When TaPt in Pmma (+2% uniaxial strain along [001], other dimensions held) is calculated with DFT (PBEsol), the minimum optical phonon frequency ω_min at the Γ point (imaginary modes negative) is 63.40 cm^-1.